r2SCAN+rVV10 predicts that AgCs3Te in P3m1 has a formation energy of -0.6 eV per atom.
r²SCAN predicts that Th12Co6Zn in Im-3 has a formation energy of -0.1 eV per atom.
r²SCAN predicts that Tl2Fe3Mo2O11 in C2 has a net magnetic moment of 0.2 μB per atom.
r2SCAN+rVV10 predicts that Cr2Te2I in Pnma has a largest atomic moment of 3.58 μB, a magnetisation of 0.60 T, a size of the spin polarisation at Fermi level of 100 % and a lead of parallel spins over the best other order of 27 meV per magnetic atom.
HSE gives Lu3Li3Te2O12 in P1 a volume of 12 Å³ per atom.
diffusion Monte Carlo on cohesion (with LDA's fixed nodes) predicts that C2H9N5Cl2 in P2_1/c has a cohesive energy by diffusion Monte Carlo of 3.95 eV per atom.
HSE gives Li4AgCl5 in C2/m a calculated least direct gap of 5.55 eV.
r2SCAN+U predicts that FeVO4 (iron vanadate) in Pnma has a net magnetic moment of 0.0 μB per atom.
r²SCAN gives Mn3Ta3C in I4_1md a largest atomic moment of 3.19 μB, a magnetisation of 0.27 T, a size of the spin polarisation at Fermi level of 8 % and a lead of parallel spins over the best other order of -77 meV per magnetic atom.
r²SCAN predicts that PdAuSn8 in C222 has a net magnetic moment of 0.0 μB per atom.
HSE gives RbZn2BO3Cl2 in R32 a calculated least direct gap of 6.00 eV.
r²SCAN gives Fe5Al4 in I4/mmm a formation energy of -0.2 eV per atom.
r2SCAN+rVV10 predicts that V6SeS11 in Pm has a bulk modulus of 48 GPa.
HSE predicts that BiLa4O4I in C2/m has a calculated least direct gap of 0.65 eV.
r2SCAN+rVV10 gives Na2HfSb2 in P-3m1 (no spin) a formation energy of -0.5 eV per atom.
r2SCAN+U gives Na3CrO4 in I-42m (remark: the magnetic order is undecided) a largest atomic moment of 0.79 μB, a magnetisation of 0.10 T and a lead of parallel spins over the best other order of 0.0 meV per magnetic atom.